rev-vdW-DF2 predicts that a single C-for-Ni substitution (site depth 3.8 Å) in Ni-terminated δ-Ni2Si(100) (off-site relaxation of C, indices for a cell with b < a < c) has a C z-coordinate relative to the top atoms of the clean slab (positive towards vacuum) of -1.70 Å, a C off-centering distance of 2.09 Å, a d_min(C–Ni) of 1.91 Å, a d_min(C–Si) of 2.05 Å, a Bader net atomic charge Q(C) of -1.00 e and a largest atomic displacement in the host lattice of 0.77 Å.

rev-vdW-DF2 gives subsurface interstitial C under the Pd(100) surface (1.6 C atoms/nm², most stable site up to 2.15 Å deep) a C z-coordinate relative to the top atoms of the clean slab (positive towards vacuum) of -1.80 Å, a d_min(C–Pd) of 2.00 Å and a Bader net atomic charge Q(C) of -0.28 e.

rev-vdW-DF2 gives subsurface interstitial C under the Ta(110) surface (1.6 C atoms/nm², most stable site up to 2.15 Å deep) a C z-coordinate relative to the top atoms of the clean slab (positive towards vacuum) of -0.97 Å, a d_min(C–Ta) of 2.03 Å and a Bader net atomic charge Q(C) of -1.79 e.

rev-vdW-DF2 predicts that substitutional C on one Si site 3.1 Å below the Si-terminated C54-TiSi2(111) surface (a < b < c setting, C relaxes off-site) (remark: the clean surface is partly reconstructed) has a C z-coordinate relative to the top atoms of the clean slab (positive towards vacuum) of -2.45 Å, a C off-centering distance of 1.59 Å, a d_min(C–Si) of 1.91 Å, a Bader net atomic charge Q(C) of -2.21 e and a largest atomic displacement in the host lattice of 0.18 Å.